Computed values

## Ga2BaI6 (R3)
HSE06 results
computed VBM–CBM gap: 3.5 eV

## Zr5Ge2Te4 (R-3m)
r2SCAN+D4 results
theoretical density: 6.83 g/cc
decomposition energy (negative if stable): 54 meV/atom
DOS at E_F: 0.60 per eV per atom